(110) RuRhAl2 surface [P4/mmm], 8.5 Å film / PBE / average nearest-neighbour interatomic distance 2.563 Å / distance between the top and bottom atomic planes of the slab 6.385 Å / shortest interatomic distance 2.516 Å
SnPtSe4 [C2/c], atomically thin sheet, 2 layers / PBE+D3(BJ) / average nearest-neighbour interatomic distance 2.549 Å / thickness t measured between outermost atomic centres 8.642 Å / average layer-to-layer distance 5.609 Å
CuAlPBr [R3m], atomically thin sheet, 1 layer / rev-vdW-DF2 / average nearest-neighbour interatomic distance 2.351 Å / thickness t measured between outermost atomic centres 3.709 Å / a-axis lattice constant 3.884 Å
ordered PtGe0.5Si0.5, (001) surface slab, about 7 Å thick (on the ordered crystal's own axes), with V for the outermost Ge / PBEsol / average nearest-neighbour interatomic distance 2.406 Å / thickness t measured between outermost atomic centres 5.474 Å / distance from a substituted site to the nearest host atom in the film 2.588 Å
Au, (111) surface slab, about 12 Å thick, with Pd for the outermost Au / PBEsol / average nearest-neighbour interatomic distance 2.806 Å / thickness t measured between outermost atomic centres 9.162 Å / distance from a substituted site to the nearest host atom in the film 2.784 Å
(110) Nb surface, 4.7 Å film / PBE / average nearest-neighbour interatomic distance 2.687 Å / distance between the top and bottom atomic planes of the slab 2.118 Å / shortest interatomic distance 2.687 Å
(100) ordered Mg0.8Zn0.2O surface [C2/m], 4.3 Å film / r2SCAN / average nearest-neighbour interatomic distance 1.856 Å / distance between the top and bottom atomic planes of the slab 3.317 Å / shortest interatomic distance 1.803 Å
(11-20) ordered Hf0.5Zr0.5C surface [R-3m], 9.9 Å film / PBE / average nearest-neighbour interatomic distance 2.229 Å / distance between the top and bottom atomic planes of the slab 8.081 Å / shortest interatomic distance 2.173 Å
(110) Ir surface, 6.8 Å film / PBE / average nearest-neighbour interatomic distance 2.612 Å / distance between the top and bottom atomic planes of the slab 5.195 Å / shortest interatomic distance 2.597 Å
(11-20) In5PAs3Sb surface [R3m], 4.3 Å film / PBEsol / average nearest-neighbour interatomic distance 2.584 Å / distance between the top and bottom atomic planes of the slab 3.234 Å / shortest interatomic distance 2.485 Å
Pb, (0001) surface slab, about 15 Å thick, with Sn for the outermost Pb / PBEsol / average nearest-neighbour interatomic distance 3.341 Å / thickness t measured between outermost atomic centres 11.20 Å / distance from a substituted site to the nearest host atom in the film 3.316 Å
(010) InGaAlN3 surface [Cm], 6.5 Å film / PBEsol / average nearest-neighbour interatomic distance 1.891 Å / distance between the top and bottom atomic planes of the slab 5.019 Å / shortest interatomic distance 1.795 Å
HfZrO4 [I41/a], (110) surface, 3.6 Å film / PBEsol / average nearest-neighbour interatomic distance 1.981 Å / distance between the top and bottom atomic planes of the slab 1.934 Å / shortest interatomic distance 1.971 Å
HfTiO4 [C2/m], (001) surface, 21.6 Å film / PBEsol / average nearest-neighbour interatomic distance 1.927 Å / distance between the top and bottom atomic planes of the slab 21.61 Å / shortest interatomic distance 1.819 Å
MoTe2 [P21/m], atomically thin sheet, 1 layer / PBE+D3(BJ) / average nearest-neighbour interatomic distance 2.731 Å / thickness t measured between outermost atomic centres 4.144 Å / a-axis lattice constant 3.375 Å / b-axis lattice constant 6.345 Å
(010) HfWO4 surface [Cmmm], 10.4 Å film / r2SCAN / average nearest-neighbour interatomic distance 1.981 Å / distance between the top and bottom atomic planes of the slab 9.401 Å / shortest interatomic distance 1.878 Å
(11-20) BiCu surface [P63/mmc], 6.6 Å film / PBE / average nearest-neighbour interatomic distance 2.692 Å / distance between the top and bottom atomic planes of the slab 4.412 Å / shortest interatomic distance 2.595 Å
(11-20) SnSi3C2Ge2 surface [P3m1], 7.3 Å film / PBE / average nearest-neighbour interatomic distance 2.024 Å / distance between the top and bottom atomic planes of the slab 6.859 Å / shortest interatomic distance 1.806 Å
(010) Na2SO4-V surface, 7.1 Å film / LDA / average nearest-neighbour interatomic distance 1.697 Å / distance between the top and bottom atomic planes of the slab 6.499 Å / shortest interatomic distance 1.466 Å
Ta3GeSi5, (001) surface slab, about 13 Å thick ({0001} on the underlying hexagonal axes), with Sn for the outermost Si / PBE / average nearest-neighbour interatomic distance 2.651 Å / thickness t measured between outermost atomic centres 13.83 Å / distance from a substituted site to the nearest host atom in the film 2.781 Å
ordered InSe0.5S0.5 [Pm], atomically thin sheet, 2 layers / r2SCAN+D3(BJ) / average nearest-neighbour interatomic distance 2.555 Å / thickness t measured between outermost atomic centres 13.75 Å / average layer-to-layer distance 8.338 Å
(100) LiFeP surface [P4/nmm], 7.3 Å film / PBEsol (remark: doubtful) / average nearest-neighbour interatomic distance 2.297 Å / distance between the top and bottom atomic planes of the slab 5.489 Å / shortest interatomic distance 2.118 Å
(10-10) TaSiC2 surface [P63mc], 11.1 Å film / PBE / average nearest-neighbour interatomic distance 1.931 Å / distance between the top and bottom atomic planes of the slab 10.49 Å / shortest interatomic distance 1.810 Å
(010) NbWMo surface [Fmm2], 9.0 Å film / r2SCAN / average nearest-neighbour interatomic distance 2.719 Å / distance between the top and bottom atomic planes of the slab 6.873 Å / shortest interatomic distance 2.683 Å